According to r2SCAN, Ag3 Li1 O12 Ta4 [No. 146] has a shear modulus of 60 GPa and a Young's modulus of 159 GPa.